{"compound": "InGaZnO₄ (amorphous, low density, 5.24 g/cm³)", "system": "Ga atom (with a share of the trapped electrons; neighbours O at 1.90, 1.91 and 2.06 Å; nearest metal Zn at 2.42 Å; 3.3 Å from the defect) at interstitial H (charge -1; as a hydroxyl; nearest metals Ga at 2.5 Å, Ga at 2.7 Å, In at 2.7 Å, Ga at 3.3 Å and Zn at 3.3 Å)", "method": "r2SCAN meta-GGA", "remark": "not checked against measurements; a learned potential made the glass; metals trap two of the electrons, and in HSE06 such forms are almost never as stable as charge +1; includes a lasting rearrangement of the glass; without the cell's charged background, about 0.2 eV higher per unit of positive charge; with the core hole its sign may differ", "Ga 1s binding energy shift in the initial-state approximation, relative to the Ga mean in the pristine film [eV]": 0.06, "initial-state Ga 1s core-level binding energy shift relative to the same atom in the defect-free structure [eV]": -0.12}